Relaxed structures from a DFT study of these cases:
- the reaction Zr(NH2)* + F* + NH3(g) → Zr(NH2)2* + HF(g) at the added Zr atom (originally bonded to 6 F) on β-ZrF4(100) with one added ZrF4 unit
- the reaction Zr(NH2)2* + 2 F* → ZrF2(NH2)2(g) at the added Zr atom (originally bonded to 6 F) on β-ZrF4(100) with one added ZrF4 unit
- the reaction Zr* + 4 F* → ZrF4(g) at the added Zr atom (originally bonded to 6 F) on β-ZrF4(100) with one added ZrF4 unit
- the reaction Zr* + 4 F* + 2 NH3(g) → ZrF2(NH2)2(g) + 2 HF(g) at the added Zr atom (originally bonded to 6 F) on β-ZrF4(100) with one added ZrF4 unit
- the etch reaction ZrF4(s) + 2 NH3(g) → ZrF2(NH2)2(g) + 2 HF(g) of bulk ZrF4 (C2/c)
- the added Zr atom (originally bonded to 6 F) carrying 1 NH2 (the surface has 1 F fewer) on β-ZrF4(100) with one added ZrF4 unit
- the added Zr atom (originally bonded to 6 F) carrying 2 NH2 (the surface has 2 F fewer) on β-ZrF4(100) with one added ZrF4 unit

They can include metastable forms and reference structures, such as a clean host or a free molecule. Learned potentials proposed many of the starting structures, and made any amorphous part.

A slab (F130H4N2Zr33), relaxed in r2SCAN+rVV10 with the first 54 atoms held:
169
Lattice="12.5928 0 0 3.1541 12.1914 0 0 0 35" pbc="T T F"
F 8.293 0.229 6.013
F 3.203 1.425 6
F 3.574 6.325 6.014
F 11.076 7.521 6
F 10.513 4.226 6.604
F 6.764 6.041 6.618
F 5.794 10.322 6.604
F 14.638 12.137 6.617
F 1.495 4.386 6.896
F 9.369 10.482 6.896
F 5.878 0.895 7.079
F 13.751 6.991 7.079
F 4.005 3.724 7.285
F 11.879 9.819 7.285
Zr 4.113 1.719 7.613
Zr 2.83 5.574 7.57
Zr 11.987 7.815 7.613
Zr 10.704 11.67 7.57
F 10.845 2.102 8.087
F 6.126 8.197 8.088
F 8.74 5.354 8.188
F 4.021 11.45 8.188
F 11.486 5.972 8.32
F 6.767 12.068 8.32
F 4.787 5.819 8.4
F 12.66 11.915 8.4
Zr 11.532 0.152 8.48
Zr 10.416 4.125 8.471
Zr 6.812 6.248 8.48
Zr 5.697 10.221 8.471
F 7.436 0.999 9.049
F 2.662 2.151 9
F 2.717 7.094 9.049
F 10.536 8.247 9.001
F 0.376 1.393 9.327
F 5.309 2.244 9.284
F 8.855 3.015 9.265
F 12.305 3.808 9.312
F 6.688 4.335 9.289
F 8.249 7.488 9.327
F 13.182 8.34 9.285
F 4.135 9.111 9.265
F 7.586 9.904 9.312
F 14.561 10.431 9.289
F 2.225 4.56 9.396
F 10.1 10.656 9.396
F 10.72 0.757 10.428
Zr 7.088 2.545 10.386
Zr 1.327 2.974 10.4
F 10.132 5.055 10.414
F 6.001 6.853 10.428
Zr 2.369 8.641 10.386
Zr 9.201 9.069 10.4
F 5.413 11.15 10.414
F 6.228 0.949 11.435
F 11.019 9.451 11.419
F 1.836 1.2 11.456
F 8.647 1.642 11.492
F 3.093 3.356 11.488
F 5.633 3.504 11.541
F 8.036 4.048 11.463
F 13.391 4.649 11.534
F 14.053 7.065 11.453
F 9.708 7.296 11.454
F 3.919 7.741 11.494
F 3.315 10.151 11.45
F 12.279 2.461 11.561
F 7.552 8.553 11.557
F 13.513 9.563 11.584
F 8.688 10.709 11.581
Zr 9.379 5.39 12.345
Zr 4.665 11.48 12.336
F 12.227 0.105 12.35
Zr 10.604 1.465 12.369
F 10.297 3.49 12.393
F 7.481 6.183 12.357
Zr 5.891 7.562 12.374
F 5.573 9.585 12.402
F 6.675 11.787 12.744
F 5.082 5.692 12.754
F 11.385 5.686 12.793
F 12.994 11.778 12.785
F 4.625 1.8 13.067
Zr 12.144 9.913 13.149
F 10.595 11.343 13.072
Zr 4.308 3.819 13.156
F 2.678 5.161 13.153
Zr 13.395 5.983 13.169
F 12.446 7.891 13.249
Zr 8.681 12.099 13.168
F 10.353 9.019 13.792
F 2.207 7.383 13.912
F 1.526 0.621 13.975
F 6.879 1.253 14.043
F 9.279 1.799 13.983
F 2.708 2.789 14.044
F 13.095 3.981 13.985
F 8.625 4.317 14.023
F 9.336 6.719 13.962
F 4.594 7.887 13.993
F 3.862 10.42 14.01
F 11.801 1.843 14.08
F 6.227 3.638 14.076
F 7.126 7.975 14.077
F 14.062 9.767 14.107
F 8.346 10.272 14.166
F 4.771 0.345 15.075
Zr 1.005 2.289 15.098
Zr 7.818 2.743 15.148
F 4.168 4.593 15.086
F 12.871 6.189 15.121
Zr 8.892 8.414 15.136
Zr 3.062 8.812 15.108
F 11.961 10.641 15.115
F 10.809 7.662 15.746
F 9.692 3.158 16.107
F 4.85 9.302 16.085
F 12.746 0.658 16.181
F 8.255 0.953 16.225
F 1.906 3.889 16.192
F 3.521 7.056 16.219
F 13.894 8.269 16.188
F 2.56 1.449 16.287
F 6.088 2.279 16.295
F 9.815 9.889 16.345
F 8.362 6.826 16.399
F 7.446 9.145 16.421
F 12.226 3.037 16.466
F 7.543 4.293 16.495
F 15.247 10.283 16.586
Zr 4.499 1.15 17.044
Zr 3.355 5.131 17.021
F 11.441 5.324 17.079
F 5.401 5.506 17.146
Zr 12.316 7.205 17.079
Zr 11.235 11.222 17.071
F 6.785 11.454 17.107
F 13.29 11.827 17.224
F 9.373 12.134 17.332
F 4.039 3.178 17.39
F 14.068 6.013 17.371
F 12.077 9.315 17.471
Zr 10.743 3.41 17.859
Zr 5.932 9.691 17.862
Zr 15.221 11.844 17.904
Zr 7.309 5.815 17.981
F 6.295 7.61 18.016
F 10.415 7.443 18.136
F 4.588 11.478 18.178
F 9.303 4.927 18.311
F 11.826 1.619 18.484
F 9.362 2.317 18.567
F 4.323 9.073 18.721
F 4.339 1.053 18.915
F 3.41 5.276 18.905
F 11.31 11.345 18.94
F 6.728 4.585 19.285
N 12.56 7.01 19.257
F 7.145 9.811 19.329
F 11.523 4.381 19.437
H 13.389 6.494 19.538
H 8.185 7.921 19.588
F 14.721 11.116 19.562
N 8.296 6.909 19.657
H 12.618 7.925 19.704
Zr 10.44 6.337 19.962
H 7.818 6.643 20.519
F 9.777 5.068 21.227
F 10.672 7.738 21.213

A slab (F130H4N2Zr33), relaxed in r2SCAN+rVV10 with the first 54 atoms held:
169
Lattice="12.5928 0 0 3.1541 12.1914 0 0 0 35" pbc="T T F"
F 8.293 0.229 6.013
F 3.203 1.425 6
F 3.574 6.325 6.014
F 11.076 7.521 6
F 10.513 4.226 6.604
F 6.764 6.041 6.618
F 5.794 10.322 6.604
F 14.638 12.137 6.617
F 1.495 4.386 6.896
F 9.369 10.482 6.896
F 5.878 0.895 7.079
F 13.751 6.991 7.079
F 4.005 3.724 7.285
F 11.879 9.819 7.285
Zr 4.113 1.719 7.613
Zr 2.83 5.574 7.57
Zr 11.987 7.815 7.613
Zr 10.704 11.67 7.57
F 10.845 2.102 8.087
F 6.126 8.197 8.088
F 8.74 5.354 8.188
F 4.021 11.45 8.188
F 11.486 5.972 8.32
F 6.767 12.068 8.32
F 4.787 5.819 8.4
F 12.66 11.915 8.4
Zr 11.532 0.152 8.48
Zr 10.416 4.125 8.471
Zr 6.812 6.248 8.48
Zr 5.697 10.221 8.471
F 7.436 0.999 9.049
F 2.662 2.151 9
F 2.717 7.094 9.049
F 10.536 8.247 9.001
F 0.376 1.393 9.327
F 5.309 2.244 9.284
F 8.855 3.015 9.265
F 12.305 3.808 9.312
F 6.688 4.335 9.289
F 8.249 7.488 9.327
F 13.182 8.34 9.285
F 4.135 9.111 9.265
F 7.586 9.904 9.312
F 14.561 10.431 9.289
F 2.225 4.56 9.396
F 10.1 10.656 9.396
F 10.72 0.757 10.428
Zr 7.088 2.545 10.386
Zr 1.327 2.974 10.4
F 10.132 5.055 10.414
F 6.001 6.853 10.428
Zr 2.369 8.641 10.386
Zr 9.201 9.069 10.4
F 5.413 11.15 10.414
F 6.187 0.975 11.449
F 14.053 7.058 11.433
F 11.02 9.444 11.408
F 1.844 1.194 11.454
F 8.638 1.626 11.485
F 3.101 3.363 11.488
F 8.039 4.028 11.465
F 9.711 7.302 11.457
F 3.922 7.735 11.509
F 3.321 10.137 11.48
F 8.676 10.732 11.547
F 12.29 2.452 11.568
F 5.622 3.495 11.555
F 13.41 4.634 11.557
F 7.552 8.555 11.552
F 13.512 9.574 11.562
Zr 9.383 5.384 12.331
F 7.49 6.169 12.306
F 12.228 0.093 12.354
Zr 10.608 1.464 12.366
F 10.305 3.484 12.368
Zr 5.891 7.558 12.368
F 5.585 9.592 12.406
Zr 4.671 11.485 12.351
F 5.084 5.703 12.81
F 11.39 5.69 12.767
F 6.676 11.808 12.775
F 12.997 11.781 12.764
F 10.594 11.344 13.008
Zr 12.151 9.922 13.125
F 4.618 1.795 13.191
Zr 4.3 3.811 13.172
F 2.682 5.178 13.206
Zr 13.392 5.993 13.178
F 12.449 7.897 13.213
Zr 8.695 12.095 13.169
F 2.224 7.436 13.838
F 10.396 9.019 13.804
F 1.499 0.623 13.984
F 6.903 1.25 14.035
F 9.288 1.797 13.971
F 2.617 2.809 13.974
F 13.044 4.018 14.03
F 8.657 4.322 14.008
F 9.357 6.708 13.959
F 4.641 7.946 14.048
F 7.145 7.893 14.027
F 8.344 10.221 14.047
F 11.794 1.832 14.091
F 6.254 3.644 14.052
F 14.038 9.772 14.093
F 3.914 10.41 14.079
Zr 0.975 2.313 15.122
Zr 7.842 2.758 15.142
F 4.175 4.453 15.132
F 12.867 6.243 15.114
Zr 8.895 8.403 15.081
Zr 3.047 8.8 15.102
F 11.911 10.757 15.063
F 4.913 0.239 15.165
F 10.757 7.679 15.816
F 9.613 3.128 16.14
F 3.503 6.934 16.087
F 0.244 0.677 16.245
F 8.225 0.93 16.221
F 2.668 1.447 16.202
F 1.911 3.819 16.238
F 13.987 8.229 16.189
F 7.27 9.184 16.15
F 6.107 2.309 16.311
F 9.701 9.97 16.261
F 7.483 4.389 16.413
F 15.063 10.418 16.405
F 12.16 3.052 16.485
F 8.35 6.947 16.454
F 4.631 9.161 16.486
Zr 3.35 5.118 17.048
Zr 11.164 11.196 17.017
Zr 4.534 1.201 17.054
F 5.422 5.523 17.133
Zr 12.367 7.236 17.155
F 12.12 9.418 17.174
F 6.797 11.495 17.19
F 11.483 5.386 17.273
F 14.077 5.934 17.366
F 6.26 0.004 17.498
F 4.057 3.179 17.48
F 13.118 11.825 17.514
Zr 6.119 9.7 17.853
Zr 15.157 11.816 17.873
Zr 10.717 3.482 17.979
Zr 7.32 5.809 17.969
F 6.243 7.639 18.036
F 4.477 11.165 18.083
F 9.182 4.897 18.226
F 10.62 7.644 18.281
F 11.778 1.52 18.468
F 8.086 9.627 18.52
F 9.336 2.314 18.631
F 13.097 7.704 18.843
F 4.357 1.059 18.931
F 3.509 5.364 18.906
N 10.839 10.578 19.107
F 8.315 7.059 19.337
F 6.691 4.752 19.388
H 11.74 10.324 19.522
F 14.783 10.956 19.511
F 11.593 3.979 19.576
F 5.741 9.639 19.711
H 10.469 11.344 19.671
Zr 9.57 8.732 19.806
F 10.881 8.203 21.062
H 7.525 9.936 21.17
N 8.462 9.562 21.269
H 8.704 9.541 22.252

A slab (F130H4N2Zr33), relaxed in r2SCAN+rVV10 with the first 54 atoms held:
169
Lattice="12.5928 0 0 3.1541 12.1914 0 0 0 35" pbc="T T F"
F 8.293 0.229 6.013
F 3.203 1.425 6
F 3.574 6.325 6.014
F 11.076 7.521 6
F 10.513 4.226 6.604
F 6.764 6.041 6.618
F 5.794 10.322 6.604
F 14.638 12.137 6.617
F 1.495 4.386 6.896
F 9.369 10.482 6.896
F 5.878 0.895 7.079
F 13.751 6.991 7.079
F 4.005 3.724 7.285
F 11.879 9.819 7.285
Zr 4.113 1.719 7.613
Zr 2.83 5.574 7.57
Zr 11.987 7.815 7.613
Zr 10.704 11.67 7.57
F 10.845 2.102 8.087
F 6.126 8.197 8.088
F 8.74 5.354 8.188
F 4.021 11.45 8.188
F 11.486 5.972 8.32
F 6.767 12.068 8.32
F 4.787 5.819 8.4
F 12.66 11.915 8.4
Zr 11.532 0.152 8.48
Zr 10.416 4.125 8.471
Zr 6.812 6.248 8.48
Zr 5.697 10.221 8.471
F 7.436 0.999 9.049
F 2.662 2.151 9
F 2.717 7.094 9.049
F 10.536 8.247 9.001
F 0.376 1.393 9.327
F 5.309 2.244 9.284
F 8.855 3.015 9.265
F 12.305 3.808 9.312
F 6.688 4.335 9.289
F 8.249 7.488 9.327
F 13.182 8.34 9.285
F 4.135 9.111 9.265
F 7.586 9.904 9.312
F 14.561 10.431 9.289
F 2.225 4.56 9.396
F 10.1 10.656 9.396
F 10.72 0.757 10.428
Zr 7.088 2.545 10.386
Zr 1.327 2.974 10.4
F 10.132 5.055 10.414
F 6.001 6.853 10.428
Zr 2.369 8.641 10.386
Zr 9.201 9.069 10.4
F 5.413 11.15 10.414
F 6.236 0.944 11.433
F 11.016 9.45 11.422
F 1.84 1.197 11.451
F 8.649 1.644 11.489
F 3.079 3.36 11.507
F 5.623 3.504 11.531
F 8.033 4.049 11.465
F 13.394 4.652 11.538
F 14.051 7.063 11.45
F 9.709 7.294 11.454
F 3.915 7.739 11.492
F 3.309 10.156 11.451
F 12.284 2.46 11.563
F 7.554 8.55 11.555
F 13.509 9.558 11.582
F 8.684 10.707 11.585
Zr 9.38 5.385 12.345
Zr 4.664 11.485 12.336
F 12.225 0.107 12.357
Zr 10.605 1.464 12.37
F 10.3 3.487 12.386
F 7.481 6.182 12.364
Zr 5.89 7.561 12.371
F 5.567 9.583 12.386
F 5.079 5.692 12.749
F 11.389 5.681 12.806
F 6.669 11.771 12.756
F 12.987 11.776 12.779
F 4.609 1.791 13.036
Zr 12.145 9.911 13.15
F 10.592 11.333 13.081
Zr 4.312 3.816 13.162
F 2.681 5.161 13.179
Zr 13.404 5.989 13.17
Zr 8.675 12.098 13.165
F 12.447 7.889 13.256
F 10.354 9.008 13.797
F 2.212 7.404 13.897
F 1.525 0.653 13.972
F 6.872 1.24 14.039
F 9.274 1.788 13.975
F 6.223 3.608 14.046
F 13.108 3.978 13.987
F 8.635 4.302 14.022
F 9.338 6.713 13.96
F 4.603 7.902 13.991
F 3.873 10.441 14.009
F 11.797 1.85 14.086
F 2.744 2.8 14.108
F 7.131 7.989 14.068
F 14.068 9.785 14.095
F 8.359 10.279 14.19
F 4.738 0.361 15.06
Zr 0.998 2.302 15.119
Zr 7.812 2.727 15.145
F 4.215 4.631 15.097
F 12.895 6.183 15.132
Zr 8.891 8.4 15.131
Zr 3.072 8.833 15.106
F 11.957 10.615 15.13
F 10.825 7.628 15.739
F 9.638 3.084 16.149
F 4.841 9.332 16.097
F 12.741 0.655 16.192
F 8.242 0.905 16.212
F 1.902 3.919 16.214
F 3.514 7.073 16.187
F 13.887 8.286 16.166
F 2.529 1.467 16.337
F 6.106 2.231 16.299
F 7.39 4.34 16.373
F 8.326 6.822 16.361
F 7.432 9.13 16.433
F 9.819 9.843 16.368
F 12.197 3.032 16.476
F 15.211 10.305 16.571
Zr 4.483 1.137 17.037
Zr 3.382 5.152 17.015
Zr 12.34 7.208 17.069
Zr 11.219 11.201 17.071
F 6.747 11.454 17.098
F 11.573 5.311 17.167
F 5.411 5.704 17.194
F 4.087 3.199 17.333
F 13.254 11.822 17.296
F 9.347 12.093 17.312
F 14.123 6.064 17.389
F 12.088 9.303 17.487
Zr 10.726 3.43 17.904
Zr 5.972 9.642 17.902
Zr 15.214 11.848 17.912
F 9.227 4.845 17.952
Zr 7.356 5.748 17.972
F 10.424 7.425 18.11
F 4.543 11.369 18.212
F 6.636 7.645 18.305
F 11.852 1.619 18.51
F 4.37 8.865 18.633
F 9.39 2.301 18.65
F 4.358 1.081 18.911
F 3.424 5.211 18.903
F 11.199 11.247 18.961
F 6.704 4.434 19.152
N 12.624 7.088 19.287
F 11.191 4.475 19.54
H 13.354 6.426 19.539
F 6.95 10.109 19.452
F 8.497 6.442 19.617
F 14.702 11.075 19.553
H 12.925 7.992 19.651
Zr 10.544 6.776 20.118
H 10.327 9.493 20.28
N 10.402 8.635 20.816
F 10.745 5.971 21.828
H 10.426 8.866 21.802

A slab (F130H4N2Zr33), relaxed in r2SCAN+rVV10 with the first 54 atoms held:
169
Lattice="12.5928 0 0 3.1541 12.1914 0 0 0 35" pbc="T T F"
F 8.293 0.229 6.013
F 3.203 1.425 6
F 3.574 6.325 6.014
F 11.076 7.521 6
F 10.513 4.226 6.604
F 6.764 6.041 6.618
F 5.794 10.322 6.604
F 14.638 12.137 6.617
F 1.495 4.386 6.896
F 9.369 10.482 6.896
F 5.878 0.895 7.079
F 13.751 6.991 7.079
F 4.005 3.724 7.285
F 11.879 9.819 7.285
Zr 4.113 1.719 7.613
Zr 2.83 5.574 7.57
Zr 11.987 7.815 7.613
Zr 10.704 11.67 7.57
F 10.845 2.102 8.087
F 6.126 8.197 8.088
F 8.74 5.354 8.188
F 4.021 11.45 8.188
F 11.486 5.972 8.32
F 6.767 12.068 8.32
F 4.787 5.819 8.4
F 12.66 11.915 8.4
Zr 11.532 0.152 8.48
Zr 10.416 4.125 8.471
Zr 6.812 6.248 8.48
Zr 5.697 10.221 8.471
F 7.436 0.999 9.049
F 2.662 2.151 9
F 2.717 7.094 9.049
F 10.536 8.247 9.001
F 0.376 1.393 9.327
F 5.309 2.244 9.284
F 8.855 3.015 9.265
F 12.305 3.808 9.312
F 6.688 4.335 9.289
F 8.249 7.488 9.327
F 13.182 8.34 9.285
F 4.135 9.111 9.265
F 7.586 9.904 9.312
F 14.561 10.431 9.289
F 2.225 4.56 9.396
F 10.1 10.656 9.396
F 10.72 0.757 10.428
Zr 7.088 2.545 10.386
Zr 1.327 2.974 10.4
F 10.132 5.055 10.414
F 6.001 6.853 10.428
Zr 2.369 8.641 10.386
Zr 9.201 9.069 10.4
F 5.413 11.15 10.414
F 6.225 0.95 11.435
F 11.019 9.454 11.42
F 1.836 1.199 11.456
F 8.646 1.641 11.491
F 3.093 3.355 11.487
F 5.633 3.503 11.542
F 8.036 4.047 11.464
F 13.391 4.648 11.534
F 14.053 7.065 11.454
F 9.71 7.297 11.453
F 3.919 7.741 11.494
F 3.315 10.152 11.451
F 12.279 2.461 11.561
F 7.553 8.553 11.558
F 13.514 9.563 11.583
F 8.689 10.71 11.58
Zr 9.379 5.39 12.344
Zr 4.665 11.48 12.337
F 12.226 0.104 12.351
Zr 10.604 1.464 12.368
F 10.297 3.489 12.392
F 7.482 6.183 12.355
Zr 5.891 7.562 12.374
F 5.574 9.586 12.403
F 6.675 11.788 12.744
F 5.083 5.693 12.753
F 11.385 5.686 12.793
F 12.993 11.778 12.785
F 4.624 1.8 13.075
F 2.679 5.162 13.149
Zr 12.145 9.912 13.15
F 10.593 11.343 13.077
Zr 4.308 3.819 13.156
Zr 13.395 5.983 13.17
F 12.446 7.891 13.248
Zr 8.681 12.099 13.167
F 10.354 9.019 13.793
F 2.206 7.381 13.916
F 1.526 0.621 13.975
F 6.881 1.26 14.036
F 9.282 1.799 13.983
F 2.705 2.792 14.041
F 13.094 3.985 13.987
F 8.626 4.318 14.023
F 9.336 6.72 13.961
F 4.592 7.887 13.994
F 3.863 10.42 14.012
F 11.803 1.843 14.079
F 6.225 3.643 14.078
F 7.123 7.971 14.078
F 14.064 9.766 14.106
F 8.343 10.266 14.159
F 4.783 0.337 15.079
Zr 1.006 2.289 15.098
Zr 7.818 2.743 15.146
F 4.164 4.595 15.086
F 12.868 6.191 15.122
Zr 8.891 8.415 15.135
Zr 3.062 8.811 15.109
F 11.964 10.639 15.116
F 10.807 7.664 15.747
F 9.69 3.157 16.107
F 4.85 9.301 16.088
F 12.751 0.658 16.182
F 8.253 0.95 16.22
F 1.906 3.885 16.196
F 3.521 7.056 16.221
F 13.894 8.27 16.19
F 2.568 1.447 16.28
F 6.089 2.277 16.293
F 9.814 9.896 16.341
F 8.361 6.826 16.398
F 7.446 9.145 16.421
F 12.223 3.037 16.463
F 7.542 4.293 16.494
F 15.248 10.284 16.586
Zr 4.502 1.149 17.046
Zr 3.354 5.131 17.022
F 11.439 5.324 17.078
F 5.399 5.508 17.146
Zr 12.314 7.205 17.078
Zr 11.236 11.222 17.071
F 6.788 11.454 17.11
F 13.292 11.829 17.223
F 9.375 12.137 17.343
F 4.041 3.178 17.389
F 14.067 6.012 17.37
F 12.075 9.314 17.471
Zr 10.742 3.408 17.858
Zr 5.933 9.69 17.863
Zr 15.222 11.844 17.904
Zr 7.309 5.815 17.98
F 6.296 7.61 18.017
F 10.413 7.44 18.136
F 4.589 11.478 18.178
F 9.302 4.924 18.312
F 11.828 1.619 18.485
F 9.364 2.31 18.563
F 4.325 9.072 18.725
F 4.334 1.057 18.916
F 3.407 5.275 18.906
F 11.317 11.345 18.94
F 6.728 4.582 19.282
N 12.559 7.01 19.257
F 7.148 9.808 19.33
F 11.522 4.38 19.436
H 13.387 6.493 19.538
H 8.181 7.916 19.594
F 14.723 11.115 19.562
N 8.294 6.905 19.659
H 12.619 7.925 19.703
Zr 10.44 6.336 19.963
H 7.816 6.633 20.519
F 9.782 5.067 21.229
F 10.669 7.742 21.21
